Calculated properties

1. ZnTa₂N₄ (I4₁/amd, no. 141), zinc-site gallium (GaZn), 1 out of 4: HSE06 (remark: doubtful: it includes the strain energy of another functional's geometry) ΔE_sub -0.4 eV
2. Ta5W4Mo (P4/mmm), Mn substituting for Ta (site 3 of 3), 1 in 20: PBEsol ΔE_sub 0.8 eV
3. potassium trichlorogermanate (KGeCl₃) (P2₁/m, no. 11), germanium-site indium (InGe), 1 out of 6: HSE06 ΔE_sub 0.1 eV
4. L12 VCo₃, vanadium-site ruthenium (Ru_{V}), 1 out of 8: PBEsol ΔE_sub 1.7 eV
5. Zr₅Pb₃Se (P6₃/mcm, no. 193), selenium-site sulfur (SSe), 1 out of 4: HSE06 ΔE_sub -0.8 eV
6. ordered Si₀.₅Ge₀.₁₈₇₅Sn₀.₃₁₂₅ (P1, no. 1), tin-site carbon (CSn) (next to 1 Ge and 3 Si), 1 out of 10: PBEsol (remark: doubtful: it includes the strain energy of another functional's geometry) ΔE_sub 2.1 eV
7. La₉AlSn₂ (P4/mmm, no. 123), tin-site antimony (SbSn), 1 out of 4: PBEsol ΔE_sub -0.5 eV
8. ordered Sn₀.₃₇₅Ge₀.₃₇₅Si₀.₂₅ (Pm, no. 6), tin-site arsenic (AsSn) (next to 2 Ge, 1 Si and 1 Sn), 1 out of 12: PBEsol ΔE_sub 0.1 eV
9. scheelite-type calcium molybdenum oxide, oxygen-site selenium (SeO), 1 out of 16: WC (remark: doubtful: it includes the strain energy of another functional's geometry) ΔE_sub 4.5 eV
10. BaIrO3 (C2/c), As substituting for O (site 5 of 5), 1 in 18: HSE06 (remark: doubtful: it includes the strain energy of another functional's geometry) ΔE_sub 4.2 eV
11. TaCo2 (Fd-3m), Re substituting for Co, 1 in 16: r2SCAN (remark: doubtful: it includes the strain energy of another functional's geometry) ΔE_sub 0.0 eV
12. TiRh2Ni (P4/mmm), Cu substituting for Ni, 1 in 8: PBEsol ΔE_sub 0.3 eV
13. Ti₄Co₇Ge₃Si₃ (R3m, no. 160), cobalt-site gold (AuCo) (12-fold site), 1 out of 14: BEEF-vdW (remark: doubtful: it includes the strain energy of another functional's geometry) ΔE_sub 1.9 eV
14. Rb₃PdF₅ (P4/mbm, no. 127), fluorine-site bromine (BrF) (next to 4 Rb), 1 out of 20: LDA (remark: doubtful: it includes the strain energy of another functional's geometry) ΔE_sub 2.4 eV
15. La4YSe5 (I4/mmm), Cl substituting for Se (next to 6 La), 1 in 25: PBEsol ΔE_sub 0.6 eV
16. Rb₂FeSe₂O₆ (R-3m, no. 166), iron-site copper (CuFe), 1 out of 4: PBEsol ΔE_sub 0.2 eV